How well do first-principles methods describe hcp Ca (P63/mmc)?

Lattice constant a
- calculated, DFT-PBEsol: 3.846 Å
- calculated, DFT-r2SCAN: 3.935 Å
- expt.: 3.98 Å (hcp, above 450 C)

Lattice constant c
- calculated, DFT-PBEsol: 6.367 Å
- calculated, DFT-r2SCAN: 6.487 Å
- expt.: 6.52 Å (hcp, above 450 C)